Computed values

r2SCAN+rVV10 gives the R-3m Ba3Nb2O8(0001)/4H silicon carbide (0001)A interface a shortest interfacial contact distance of 1.86 angstrom. r2SCAN+rVV10 with HSE06 band edges predicts that a Fm-3m cesium tellurium bromide (100)/Fd-3m cobalt(II,III) oxide (100) heterostructure has a valence-band offset (Cs2TeBr6 minus Co3O4) of -0.0223 eV and a conduction-band offset (Cs2TeBr6 minus Co3O4) of -0.786 eV. r2SCAN with HSE06 band edges gives Sr5Si3 on Ge(001) a ΦBn of 0.269 eV and a ΦBp of 0.384 eV. r2SCAN+rVV10 with HSE06 band edges predicts that P63/mmc Zr(10-11) on P42/mnm GeO2(110), fit 3 (remark: this method failed a lab check: a barrier's change between two metals on one substrate) has a ΦBn of -0.190 eV and a ΦBp of 3.94 eV. r2SCAN+rVV10 with HSE06 band edges predicts that a P4/nmm thorium oxytelluride (001)/Cmce Ba5Sb4(100) heterostructure has a valence-band offset (ThOTe minus Ba5Sb4) of -0.398 eV and a conduction-band offset (ThOTe minus Ba5Sb4) of -0.571 eV. r2SCAN+rVV10 predicts that the I4/mcm pentamolybdenum trisilicide (101)/Cm ScAl3N4(010) [wurtzite (11-20)] interface (remark: this method failed a lab check: work of separation) has a separation work of 2.47 J m⁻². r2SCAN+rVV10 predicts that the P2_1/c molybdenum dioxide (10-1)/Fm-3m aluminum(111) interface, lattice match 2 has a separation work of 2.65 J m⁻², a shortest interfacial contact distance of 1.74 angstrom and an interfacial contact potential of 0.665 eV. derived from HSE06 and from an estimate of the branch point (r2SCAN) predicts that monoclinic Ga4CaO7 (space group C2/c, monoclinic) has a shifted CNL position E_CNL − EC of -0.973 eV. r2SCAN+rVV10 gives the Pnma yttrium scandate (001)/I-42d copper indium sulfide (110) interface, lattice match 2 a separation work of 1.13 J m⁻², a shortest interfacial contact distance of 1.96 angstrom and an interface dipole Δ of -0.781 eV. HSE06 with spin–orbit coupling predicts that the junction between AlAs0.5625P0.4375 and GaAs0.8125P0.1875 (substrate: GaAs(001)) has a conduction-band offset (GaAs0.8125P0.1875 minus AlAs0.5625P0.4375) of 0.217 eV, a valence-band offset (AlAs0.5625P0.4375 minus GaAs0.8125P0.1875) of -0.671 eV, a calculated energy gap of AlAs0.5625P0.4375 of 1.91 eV and a calculated energy gap of GaAs0.8125P0.1875 of 1.46 eV. r2SCAN+rVV10 with HSE06 band edges predicts that a Fm-3m rubidium bromide (100)/R-3c iridium trifluoride (10-14) heterostructure, lattice match 2 has a valence-band offset (RbBr minus IrF3) of -1.87 eV and a conduction-band offset (RbBr minus IrF3) of 0.258 eV. HSE06 with spin–orbit coupling gives the junction between In0.3125Al0.5Ga0.1875As and In0.6875Al0.25Ga0.0625As0.9375P0.0625 (substrate: InP(001)) a conduction-band offset (In0.6875Al0.25Ga0.0625As0.9375P0.0625 minus In0.3125Al0.5Ga0.1875As) of -0.340 eV, a valence-band offset (In0.3125Al0.5Ga0.1875As minus In0.6875Al0.25Ga0.0625As0.9375P0.0625) of -0.0863 eV, a calculated energy gap of In0.3125Al0.5Ga0.1875As of 1.40 eV and a calculated energy gap of In0.6875Al0.25Ga0.0625As0.9375P0.0625 of 0.972 eV.